Simulation summary

Compound; Space group; System; Functional; Remark; Workfunction [eV]
Ga8Al3; C2/m, #12; (100) slab, 12.8 Å thick film; r2SCAN+SOC; -; 4.42
ZrTiAg; -; (101) film, about 10 Å thick, with Au for the outermost Ag; HSE; doubtful; 3.91
MoRu2Ni2; I4mm, #107; (110) slab, 5.5 Å thick film; HISS; -; 4.70
Sc3Pd2In3; P-62m, #189; (10-10) slab, 19.2 Å thick film; GGA-PBEsol; -; 3.67
CeRuSn; C2/m, #12; (001) slab, 14.4 Å thick film; HSE; -; 4.14
MnFeGe; Pnma, #62; (001) slab, 11.2 Å thick film; HISS; -; 4.10
Ta2AuAl; I4/mmm, #139; (100) slab, 5.8 Å thick film; r²SCAN; -; 4.16
Mg3Pd2In; P4/mmm, #123; (110) slab, 4.4 Å thick film; rev-vdW-DF2; -; 3.95
V4N3; -; film, in (100) orientation,, around 8 Å in thickness; HISS; doubtful: this k-mesh is coarse for a metal; 3.18
BaPt2In; P63/mmc, #194; (10-10) slab, 8.0 Å thick film; GGA-PBEsol; -; 3.74
Y2NiZn; Fm-3m, #225; (110) slab, 9.7 Å thick film; r²SCAN; -; 3.32
MgLa2Ga2; -; (100) film, about 8 Å thick (on the ordered crystal's own axes); DFT-LDA; -; 3.09
Ti6Al2O; P-3m1, #164; (0001) slab, 4.6 Å thick film; GAM; -; 4.42
Zr2NbCN2; I4/mmm, #139; (110) slab, 9.0 Å thick film; r2SCAN+rVV10; -; 2.56
Zn2Al7; P-31m, #162; (10-10) slab, 16.9 Å thick film; r²SCAN; -; 4.11
CaFePN; P4/nmm; (100) surface, 5.4 Å film; r²SCAN; -; 3.55